ZrSi2O6 [C2/c, No. 15] by HSE06, of the electrons alone, at long wavelengths -> birefringence δ 0.054, refr. index 1.695